First-principles data

formula & symmetry & case & method & remark & formation energy [eV] \\
\hline
Hf2ZrAl & No. 123 & neutral Al-on-Zr antisite defect (AlZr), 32-atom simulation cell, with respect to the elemental phases & PET-OMAD-S (machine-learned potential) & - & 0.0 \\
RuCuAl6 & No. 10 & neutral vacancy on the Cu sublattice (VCu), 32-atom simulation cell, with respect to the elemental phases & HSE & doubtful: it includes the strain energy of another functional's geometry & 0.7 \\
In3Ga3AlAs7 & No. 1 & neutral As-on-Ga antisite defect (AsGa) (site 2 of 3), 28-atom simulation cell, with respect to the elemental phases & r²SCAN & - & 2.3 \\
Sr2Pd3Ge & No. 166 & neutral vacancy on the Sr sublattice (VSr), 24-atom simulation cell, with respect to the elemental phases & optB88-vdW & doubtful: it includes the strain energy of another functional's geometry & 1.0 \\
Hg4ZnSe2Te3 & No. 8 & neutral vacancy on the Te sublattice (VTe) (site 3 of 3), 30-atom simulation cell, with respect to the elemental phases & MS1 & doubtful: it includes the strain energy of another functional's geometry & 1.7 \\
Sn2Ge2STe3 & No. 160 & neutral vacancy on the Sn sublattice (VSn) (3-fold site), 32-atom simulation cell, with respect to the elemental phases & SevenNet-l3i5 (machine-learned potential) & - & 0.6 \\
AlSbSe4 & No. 12 & neutral interstitial Se (Se_i), 36-atom simulation cell, with respect to the elemental phases & HSE06+D3(BJ) & doubtful: it includes the strain energy of another functional's geometry & -0.4 \\
Ca2Pt3PdGe4 & No. 115 & neutral vacancy on the Ge sublattice (VGe) (site 1 of 3), 30-atom simulation cell, with respect to the elemental phases & GGA-PBEsol & doubtful: it relaxed to a cell whose proportions differ from the given one's by over 8% & 1.5 \\
Y3IrPtAgIn3 & No. 143 & neutral Ag-on-In antisite defect (AgIn), 27-atom simulation cell, with respect to the elemental phases & GGA-PBEsol & - & 0.7 \\
In3Al3P5Sb & Cm & neutral P vacancy (site 1 of 5), 36-atom cell, from the pure elements & HSE & doubtful: it includes the strain energy of another functional's geometry & 4.4 \\
Pt4Ni3Ga & No. 12 & neutral vacancy on the Ga sublattice (VGa), 32-atom simulation cell, with respect to the elemental phases & r²SCAN & doubtful: it includes the strain energy of another functional's geometry & 2.3 \\
Ti3Cu2Al & P4/mmm & neutral Ti-on-Al antisite, 24-atom cell, from the pure elements & HSE & doubtful: it includes the strain energy of another functional's geometry & 0.9 \\
La5IrGa2 & No. 55 & neutral vacancy on the La sublattice (VLa) (next to 1 Ir), 32-atom simulation cell, with respect to the elemental phases & HSE & doubtful: it includes the strain energy of another functional's geometry & 2.9 \\
Zr3Nb2CN4 & No. 8 & neutral C-on-N antisite defect (CN) (site 1 of 4), 30-atom simulation cell, with respect to the elemental phases & GGA-PBEsol & - & 1.5 \\
Pb5STe4 & No. 12 & neutral Cu in an interstitial position (Cu_i), 30-atom simulation cell, with respect to the elemental phases & LAK & doubtful: it includes the strain energy of another functional's geometry & 1.5 \\
PdNi3GeSi3 & No. 6 & neutral vacancy on the Ge sublattice (VGe), 32-atom simulation cell, with respect to the elemental phases & GAM & doubtful: it includes the strain energy of another functional's geometry & 1.6 \\
La8RhGe5 & I-4 & neutral Rh-on-La antisite (9-fold site), 28-atom cell, from the pure elements & DFT-LDA & doubtful: it includes the strain energy of another functional's geometry & 1.8 \\
Rh3Al & No. 127 & neutral Al-on-Rh antisite defect (AlRh) (12-fold site), supercell of 32 atoms, under aluminum-rich conditions & r²SCAN & - & -1.6 \\
RuNiAl12 & No. 38 & neutral vacancy on the Al sublattice (VAl) (next to 10 Al and 1 Ni), 42-atom simulation cell, with respect to the elemental phases & DFT-LDA & doubtful: it includes the strain energy of another functional's geometry & -0.2 \\
CoGeTe & No. 61 & neutral interstitial Ge (Ge_i), 24-atom simulation cell, with respect to the elemental phases & HSE & doubtful: it includes the strain energy of another functional's geometry & 3.9 \\
RaSrBr4 & No. 166 & neutral vacancy on the Br sublattice (VBr) (4-fold site), 24-atom simulation cell, with respect to the elemental phases & GGA-PBEsol & - & 4.1 \\
TiMoAl6 & No. 123 & neutral Al-on-Mo antisite defect (AlMo), 32-atom simulation cell, with respect to the elemental phases & r²SCAN & - & 2.1 \\
MgPt9Al2 & P4/mmm & neutral Al vacancy, 48-atom cell, from the pure elements & rev-vdW-DF2 & doubtful: it includes the strain energy of another functional's geometry & 3.7 \\
Ni2P2O7 & No. 12 & neutral vacancy on the O sublattice (VO) (site 2 of 3), 33-atom simulation cell, with respect to the elemental phases & N12 & not the ground state; doubtful: it includes the strain energy of another functional's geometry & 4.3 \\
Ta3W4Mo2 & No. 164 & neutral Ta-on-W antisite defect (TaW) (next to 3 Mo, 4 Ta and 1 W), 36-atom simulation cell, with respect to the elemental phases & r2SCAN+rVV10+SOC & doubtful: it includes the strain energy of another functional's geometry & 0.0 \\
Hf2V3Fe & No. 166 & neutral vacancy on the Hf sublattice (v_Hf), 24-atom simulation cell, with respect to the elemental phases & GGA-PBEsol & - & 5.0 \\
TaWMo2N4 & No. 164 & neutral vacancy on the Ta sublattice (VTa), 32-atom simulation cell, with respect to the elemental phases & r²SCAN & - & 0.7 \\
In3GaAl4Sb8 & No. 6 & neutral O in an interstitial position (O_i), 32-atom simulation cell, with respect to the elemental phases & r²SCAN & - & -2.3 \\
TaVMn2Ir2Al2 & No. 115 & neutral Ir-on-vanadium antisite defect (Ir_V), 32-atom simulation cell, with respect to the elemental phases & PET-OMat-S (machine-learned potential) & - & 1.8 \\
Ga6P3As2Sb & No. 8 & neutral vacancy on the Ga sublattice (VGa) (site 5 of 6), 36-atom simulation cell, with respect to the elemental phases & HSE & doubtful: it includes the strain energy of another functional's geometry & 3.9 \\
MgLa2Cu3Zn4 & No. 115 & neutral vacancy on the Cu sublattice (VCu) (8-fold site), 30-atom simulation cell, with respect to the elemental phases & MACE-MPA-0 (machine-learned potential) & - & 0.9 \\
Ga3Al4As2Sb5 & No. 1 & neutral Sb-on-As antisite defect (SbAs) (site 2 of 2), 28-atom simulation cell, with respect to the elemental phases & SevenNet-0 (machine-learned potential) & - & 0.5 \\